Computed values

| formula | symmetry | case | theory | remark | result |
|---|---|---|---|---|---|
| C6H5IN2 | P-1, #2 | - | r2SCAN+D3(BJ) | doubtful | directionally averaged hole effective mass (harmonic mean) 3.498 m_0 |
| NaScAg2Cl6 | R3 | at 6 GPa | HSE | doubtful | directionally averaged hole effective mass (harmonic mean) 4.522 m_0 |
| ordered Mg0.25Hg0.5Zn0.25Te | P-4m2, #115 | - | MGGAC | - | directionally averaged hole effective mass (harmonic mean) 0.284 m_0 |
| Mg2AgAuS4 | Cmmm, #65 | - | r²SCAN | doubtful: the gap is so narrow that the bands may be inverted | directionally averaged hole effective mass (harmonic mean) 0.663 m_0 |
| AgCN (silver(I) cyanide) | R3m, #160 | +1% biaxial strain parallel to (11-20) | rev-vdW-DF2 | - | directionally averaged hole effective mass (harmonic mean) 1.524 m_0; strain energy 2.208 meV/atom; mean in-plane stress σ_∥ (positive = tensile) 1.950 GPa |
| C16H30Si2 | P-1 | at 1 GPa | GGA-PBEsol | - | directionally averaged hole effective mass (harmonic mean) 2.724 m_0 |
| C4H10N4O2 | P-1 | - | rVV10 | doubtful: the cell isn't fully relaxed | directionally averaged hole effective mass (harmonic mean) 5.967 m_0 |
| La4N2O3 | C2/m, #12 | - | r²SCAN | doubtful | directionally averaged hole effective mass (harmonic mean) 1.361 m_0 |
| InAl5P6 | C222 | - | GGA-PBEsol | - | directionally averaged hole effective mass (harmonic mean) 0.358 m_0 |
| C30H20OS | P-1, #2 | - | HSE06+D3(BJ) | doubtful | directionally averaged hole effective mass (harmonic mean) 2.807 m_0 |
| C8H16N2O8S2 | P-1, #2 | -0.5% strain applied along the [001] axis | HSE06+D3 | doubtful | directionally averaged hole effective mass (harmonic mean) 7.950 m_0 |
| Ge2Bi2S2Te3 | R3m | +0.8% biaxial strain in the (0001) plane | r2SCAN+rVV10 | - | directionally averaged hole effective mass (harmonic mean) 0.428 m_0; strain energy 0.849 meV/atom; mean in-plane stress σ_∥ (positive = tensile) 0.655 GPa |
| C5H10CdN4O4S2 | P212121, #19 | at p = 2 GPa | r2SCAN+D4 | doubtful | directionally averaged hole effective mass (harmonic mean) 6.140 m_0 |
| YBiO4 | I41/amd, #141 | -1.6% biaxial strain parallel to (001) | r²SCAN | doubtful | directionally averaged hole effective mass (harmonic mean) 0.807 m_0 |
| SnSc4Te7 | P-3m1, #164 | - | vdW-DF2 | - | directionally averaged hole effective mass (harmonic mean) 0.509 m_0 |
| ordered Zn0.75Hg0.25S0.75Te0.125Se0.125 | Imm2, #44 | +1.6% biaxial strain parallel to (001) | r²SCAN | - | directionally averaged hole effective mass (harmonic mean) 0.300 m_0; strain energy 2.427 meV/atom; mean in-plane stress σ_∥ (positive = tensile) 1.117 GPa |